Task: estimate the PBEsol+DMFT result for T′-type La$_{3}$Ni$_{2}$O$_{6}$.
Answer: highest long-lived on-site d-electron moment in the paramagnetic (PM) phase 1.353 μB and max. d-shell μ$_{inst}$ 1.591 μB

Task: estimate the PBEsol+DMFT result for tetragonal Ti$_{3}$Zn$_{2}$Ga in P4/mmm.
Answer: highest long-lived on-site d-electron moment in the paramagnetic (PM) phase 0.466 μB, max. d-shell μ$_{inst}$ 1.767 μB and quasiparticle mass enhancement factor m*/m$_{b}$ 1.431

Task: estimate the PBEsol+DMFT result for rhombohedral CuGaW$_{2}$O$_{6}$ in R3 (+1.6% biaxial strain in the (0001) plane, other dimensions held).
Answer: highest long-lived on-site d-electron moment in the paramagnetic (PM) phase 0.005 μB, max. d-shell μ$_{inst}$ 0.206 μB and quasiparticle mass enhancement factor m*/m$_{b}$ 1.000

Q: What does PBEsol+DMFT give for trigonal Mg$_{3}$Mn$_{3}$Se$_{4}$Te$_{2}$ in P3m1 (+2% biaxial strain in the (0001) plane) (remark: not the ground state)?
A: The highest long-lived on-site d-electron moment in the paramagnetic (PM) phase is 4.845 μB and the max. d-shell μ$_{inst}$ is 4.861 μB.